Calculations on oxygen on Pt_ML/Ir(111) exposed to 1000 L O2 at 400 K with kinetic Monte Carlo on the mean of r2SCAN and BEEF-vdW yield a Θ(O) of 0.00 ML. Calculations on sample 4 of the contact of amorphous Ni0.50Si0.50 on silicon with Si replaced by Sb at plane 2, site 4 (4 Si neighbours) with PET-MAD (a learned potential, unrelaxed) yield a segregation energy with respect to a bulk site of -0.485 eV. With PET-MAD (a learned potential), we obtain for O/Cu(111) at +1.5% strain an energy of adsorption of oxygen at 1/4 ML surface coverage of -2.78 eV, an adsorption energy E_ads of the O added between 1/4 and 1/2 ML of -1.47 eV, a differential O adsorption energy from 1/2 to 1 ML of 0.266 eV and a ν(O–surface) at 1/4 ML coverage of 458 cm^-1. With HSE06, we obtain for Si migration along O-Si⁴⁺-O in amorphous SiO2 (model A, around site 21, Si-O-Si angles 125° and 130°) a formation energy (reference: atom in c-Si) of 3.32 eV, an energy difference for the hop (final minus initial) of 0.412 eV and a migration barrier of 0.879 eV. Calculations on a 2-fold supercell of the Σ5(210) boundary in Cu with O segregated interstitially at positions 1 and 2 with r2SCAN yield a segregation energy per point defect of -1.12 eV, an EGB of -0.245 J m-2 and a GB expansion eGB of 0.809 Å. Calculations on Be diffusion via the O-Ge-O path around site 8 in SiO2/Si(110) interface model B at a strain of +1.5% (Ge on a Si⁴⁺ site, Si-O-Si bond angles of 129° and 139°) with PET-MAD (a learned potential) yield an energy difference for the hop (final minus initial) of 0.177 eV and a migration barrier of 1.03 eV. With PET-MAD (a learned potential), we obtain for a Σ17(410) grain boundary in Mo, second form, with S for its roomy atom and S for its tight atom a segregation energy per point defect of -2.37 eV and a GB expansion eGB of 0.953 Å. With PET-MAD (a learned potential), we obtain for Pt diffusing along the O-Si(IV)-O linkage in vitreous SiO2 (model A, around site 79, Si-O-Si bridging angles 137° and 138°) an energy difference for the hop (final minus initial) of 0.167 eV and a migration barrier of 1.15 eV. With r2SCAN (VASP, relaxed), we obtain for the Si0.5Ge0.5/amorphous Ni0.50(Si,Ge)0.50 interface (sample 1) with As in place of Si at site 1 of layer 3 (neighboring atoms: 2 Ge and 2 Si) a segregation energy with respect to a bulk site of -0.581 eV, a ΔΦBn of -0.529 eV and a volume expansion caused by the dopant of 3.90 Å^3. Calculations on the N-doped Cu Σ5(310) GB (interstitial site 1) with PET-MAD (a learned potential) yield a segregation energy per point defect of -0.483 eV, an EGB of 0.562 J m-2 and a GB expansion eGB of 0.480 Å. Calculations on the a-Ti0.50Si0.50/Si contact with Si-site Sb in the film (wide sample #4, site #1, neighbors 2 × Ti, 4 × Si) with r2SCAN yield a volume expansion caused by the dopant of 4.45 Å^3, a residual ΔE after dopant removal of 0.00071 eV and an abs(ΔV) remaining after removal of the dopant of 0.052 Å^3. Calculations on Ir Σ3(111) GB + H (interstitial, site 1) with PET-MAD (a learned potential) yield a segregation energy per point defect of -0.27 eV, an EGB of -0.614 J m-2 and a GB expansion eGB of 0.547 Å. Calculations on sample 1 of the contact of amorphous Ti0.50Si0.50 on silicon with Si replaced by Ga at plane 4, site 1 (4 Si neighbours) with r2SCAN (VASP, unrelaxed) yield a segregation energy with respect to a bulk site of -0.559 eV and a ΔΦBn of 0.643 eV. With r2SCAN (VASP, on a learned potential's structure, coarse mesh), we obtain for the Si-doped Rh Σ11(113) GB (tight substitutional site) a segregation energy per point defect of 0.0626 eV and an EGB of 0.574 J m-2. Calculations on O adsorbed on monolayer Al on Re(0001) under +0.8% strain with PET-MAD (a learned potential) yield an energy of adsorption of oxygen at 1/4 ML surface coverage of -5.50 eV, an adsorption energy E_ads of the O added between 1/4 and 1/2 ML of -5.21 eV, a differential O adsorption energy from 1/2 to 1 ML of -6.18 eV and a ν(O–surface) at 1/4 ML coverage of 374 cm^-1. With r2SCAN (VASP, relaxed, spin orbit: False), we obtain for the Sn-on-Si substitution with 8 Ti and 1 Si neighbours in the film of the a-Ti0.50Si0.50-on-Si contact (site 11, sample 19) a segregation energy with respect to a bulk site of 0.255 eV, a ΔΦBn of 0.00612 eV and a volume expansion caused by the dopant of 7.76 Å^3. With PET-MAD (a learned potential), we obtain for B hopping along Si³⁺-O-Si³⁺ at a thick rough Si(001)/SiO2 interface, model C (across 24: Si-O-Si 147°) with charge +1 an energy difference for the hop (final minus initial) of 0.693 eV and a migration barrier of 2.77 eV. With PET-MAD (a learned potential), we obtain for S hopping along Si⁰-Si³⁺-O at a Si(110)/SiO2 interface, model D (entry 49: Si-Si 2.41 Å, Si-O-Si 145°) an energy difference for the hop (final minus initial) of 3.36 eV and a migration barrier of 3.71 eV. With r2SCAN (VASP), we obtain for oxygen on a monolayer of Cu on Zn(0001) an energy of adsorption of oxygen at 1/4 ML surface coverage of -1.86 eV, an adsorption energy E_ads of the O added between 1/4 and 1/2 ML of -0.872 eV, a differential O adsorption energy from 1/2 to 1 ML of 0.856 eV, a work function shift at 1/4 ML coverage of 0.35 eV and a ν(O–surface) at 1/4 ML coverage of 442 cm^-1. Calculations on sample 17 of the contact of amorphous Ti0.50Si0.50 on silicon with Si replaced by C at plane 5, site 1 (4 Si neighbours) with PET-MAD (a learned potential, unrelaxed) yield a segregation energy with respect to a bulk site of -0.154 eV. With PET-MAD (a learned potential, grain ang: 16, relaxed ang: 12), we obtain for a Σ5 twist (100) grain boundary in Cu with S in hole 1 and S for its tight atom a segregation energy per point defect of -0.248 eV, an EGB of 0.578 J m-2 and a GB expansion eGB of 1.02 Å. With PET-MAD (a learned potential), we obtain for a Σ13(510) grain boundary in W with B in hole 1 and B in hole 2 and B in hole 3 a segregation energy per point defect of -2.73 eV and a GB expansion eGB of 0.928 Å. With a tunnelling model on r2SCAN (VASP, relaxed), we obtain for S for Si in the film (site 15, with 6 Ti and 2 Si as neighbours) at a contact of amorphous Ti0.50Si0.50 on Si, wide sample 8 a log10 of the specific contact resistivity in Ω·cm² of -9.10. Calculations on a Σ27(115) grain boundary in Cu with C in hole 1 and C for its roomy atom, in a 2-fold cell with r2SCAN yield a segregation energy per point defect of -0.939 eV, an EGB of -0.102 J m-2, a GB expansion eGB of 0.836 Å and a specific GB resistivity γ of 0.7491 fΩ m². With r2SCAN (VASP), we obtain for O/Co(1 ML)/Cu(111) an energy of adsorption of oxygen at 1/4 ML surface coverage of -3.15 eV, an adsorption energy E_ads of the O added between 1/4 and 1/2 ML of -2.06 eV, a work function shift at 1/4 ML coverage of 0.11 eV and a ν(O–surface) at 1/4 ML coverage of 486 cm^-1. With PET-MAD (a learned potential), we obtain for the As diffusion hop via O-Ge-O, with Ge on the Si⁴⁺ site, in SiO2/Si(001) interface model A (around site 28, ∠Si-O-Si = 148° and 148°) an energy difference for the hop (final minus initial) of 0.114 eV and a migration barrier of 0.962 eV. Calculations on a (10-14) grain boundary in Ru with S at interstitial site 1, in a 2-fold supercell with PET-MAD (a learned potential) yield a segregation energy per point defect of -1.94 eV, an EGB of 0.982 J m-2 and a GB expansion eGB of 0.430 Å. With PET-MAD (a learned potential), we obtain for a vacancy-containing Ru (10-14) grain boundary (large-volume Ru site vacant) a segregation energy per point defect of -0.203 eV, an EGB of 2.72 J m-2 and a GB expansion eGB of 0.686 Å. Calculations on H hopping along NH(for O)-Ga(for Si⁴⁺)-O in amorphous SiO2, model A (around 12: Si-O-Si 123° and 154°) at +5.0% strain with PET-MAD (a learned potential) yield an energy difference for the hop (final minus initial) of 0.975 eV and a migration barrier of 1.26 eV. With r2SCAN (our DFT code, relaxing), we obtain for Cu Σ3(111) GB + B (interstitial, site 1) a segregation energy per point defect of -0.256 eV, an EGB of -0.725 J m-2, a GB expansion eGB of 1.17 Å and a specific GB resistivity γ of 0.5303 fΩ m². With r2SCAN, we obtain for P substituting for Ge in an amorphous Ti0.50(Si,Ge)0.50 contact film on Si0.5Ge0.5 (sample 17, site 2, 3 Ti and 3 Si neighbors) a volume expansion caused by the dopant of 0.838 Å^3, a residual ΔE after dopant removal of -1e-05 eV and an abs(ΔV) remaining after removal of the dopant of 0.089 Å^3. With a tunnelling model on HSE06 with spin–orbit coupling, we obtain for sample 2 of the contact of amorphous Ti0.33Si0.67 on silicon with Si replaced by As at plane 2, site 1 (4 Si neighbours) a log10 of the specific contact resistivity in Ω·cm² of -9.19.